Simulation summary

## Au6Si (R-3m, rhombohedral)
PBEsol results
volume: 16.8 Å³ per atom

## Ti3TaAl2N2 (P-3m1, trigonal), -0.5% uniaxial deformation along [11-20]
PBEsol results
calculated band gap: 0.00 eV

## CsCrSO6 (P312), spins up-up-down
HSE06 results
calculated band gap: 2.19 eV

## RuCu4Au4 (I4/mmm)
SevenNet-l3i5 (machine-learned potential) results
remark: doubtful: it relaxed to a cell whose proportions differ from the given one's by over 8%
bulk modulus: 140 GPa

## Co8PtIr (P3m1, trigonal)
SevenNet-0 (machine-learned potential) results
remark: without LO-TO splitting
top optical phonon: 298 cm⁻¹

## HgClI (P21/m, monoclinic)
LDA results
remark: doubtful: it includes the strain energy of another functional's geometry
energy of formation: -0.70 eV per atom

## FeMnSe3 (Cmc21)
HSE06 results
net moment: 0.75 μB per atom

## MoAgPt (Cmmm)
BEEF-vdW results
density of states within about 0.2 eV of the Fermi level: 0.818 states/eV per atom

## NbCoGe (Pnma, orthorhombic), +2.25% uniaxial deformation along [001]
r2SCAN results
lattice constant a: 6.287 Å
lattice constant b: 3.690 Å
lattice constant c: 7.258 Å
density: 8.856 g/cm³
mean distance to the nearest neighbour: 2.444 Å
shortest distance from Co to its first shell of neighbours: 2.339 Å

## Sn2Cd3STe4 (C2/m, monoclinic), constrained to the Sn2Ge3STe4 lattice
r2SCAN results
mean distance to the nearest neighbour: 2.913 Å
mean distance from the Cd site to its 6 nearest neighbours: 2.987 Å

## NiZnAs (F-43m, cubic)
PET-OMat-S (machine-learned potential) results
bulk modulus: 110 GPa

## Ca3Sn2O7 (I4/mmm, tetragonal), constrained to the Ca3V2O7 lattice
OFR2 results
calculated band gap: 4.54 eV